Computed values

Formula	Symmetry	Functional	Atomic volume [Å3/atom]
Cr1 W3	Fm3̄m	PBEsol	14.7
Ba2 Bi1 Ca1 Na3 Sb2	Amm2	HSE06	33.6
Ge6 Mo1 Zr2	C222	PBEsol	16.6
ZnCdSiF8	Cm	PBEsol	11.5
Ag1 Ga1 Te3 Zn1	P1	PBEsol	29.2
As1 Ba1 Ga1 Rh2	I4mm	SevenNet-0 (machine-learned potential)	21.5
Ir1 Sr1	Pnma	PBEsol	27.1
cubic Ca₂Sn	-	r2SCAN	35.8